Computed values

AgAuCl$_{6}$ (R$\bar{3}$), ε$_{biax}$ = -0.5% in the (0001) plane | HSE06 | average volume per atom: 25.2 Å³ per atom
C$_{2}$N$_{3}$Nb$_{6}$O (Cm), ε$_{biax}$ = +1.2% in the (001) plane | r²SCAN | average volume per atom: 11.9 Å³ per atom